{"formula": "gas-phase reaction SiCl3(CH2CH2CH3) + SiH3OSiOSiH3 → SiCl(OSiH3)2(SiCl2(CH2CH2CH3))", "case": "second reactant: a molecular model of a twofold Si, which is a silylene; surface modeled: silica", "xc": "ωB97M-V//ωB97X-D3(BJ)", "remark": "not checked against measurements", "ΔH‡ (298 K, singlet path, vs. separated reactants) [kJ/mol]": 53.2}
{"formula": "gas-phase abstraction Ir(EtCp)(chd) + CH3 → Ir(cyclo[CH2CHCHCHCHCH])(EtCp) + CH4", "case": "chd: 1,3-cyclohexadiene", "xc": "ωB97M-V//ωB97X-D3(BJ)", "remark": "this method missed its lab check on activation energies", "H(TS) − H(separated reactants) at 298 K on the doublet (S = 1/2) surface [kJ/mol]": 33.6}
{"formula": "the gas-phase reaction NH3 + SiF(OSiH3)3 → HF + Si(NH2)(OSiH3)3", "case": "second reactant: a molecular model of a fluoride; surface modeled: silica", "xc": "CCSD(T)//ωB97X-D3(BJ)", "remark": "not checked against measurements", "ΔH‡ (298 K, singlet path, vs. separated reactants) [kJ/mol]": 102.0}
{"formula": "gas-phase reaction SnMe3(NHMe) → SnHMe3 + HN=CH2", "xc": "ωB97M(2)//PBE0-D3(BJ)", "remark": "not checked against measurements", "ΔH‡_298K for a single step [kJ/mol]": 259.7}
{"formula": "the gas-phase reaction Si3H8 + NH3 → SiH2(SiH3)(NH2) + SiH4", "xc": "r²SCAN-D4//PBE0-D3(BJ)", "remark": "not checked against measurements; the barrier from the reactants' complex may be much higher", "H_TS − ΣH(separated reactants) at 298 K, one step [kJ/mol]": 143.2}
{"formula": "gas-phase reaction BH2(OH) → BH + H2O", "xc": "r²SCAN-D4//PBE0-D3(BJ)", "remark": "not checked against measurements; the saddle lies below the separated products; the program warned about an electronic state", "ΔH‡_298K for a single step [kJ/mol]": 467.0}
{"formula": "gas-phase oxygen transfer Rh(acac)(CO) + N2O → RhO(acac)(CO) + N2", "case": "acac: acetylacetonate", "xc": "PBE0-D3(BJ)//ωB97X-D3(BJ)", "remark": "the same calculation in ωB97M-V missed its lab check on activation energies; spin-contaminated", "ΔH‡ (298 K, singlet path, vs. separated reactants) [kJ/mol]": 47.2}
{"formula": "the gas-phase reaction CH3CH(CH3)NHCCH → CH3CHCH2 + CHCNH2", "xc": "CCSD(T)//PBE0-D3(BJ)", "remark": "the same calculation in ωB97M-V missed its lab check on main-group barriers", "activation enthalpy ΔH‡ at 298 K, one step [kJ/mol]": 290.1}